With r2SCAN+rVV10, we obtain for Fe incorporated on the Ru sublattice in Ti2TaRu4Al [P4/mmm] (sublattice concentration 1/16) a N(E) within ~0.4 eV of EF of 0.168 states/eV per atom.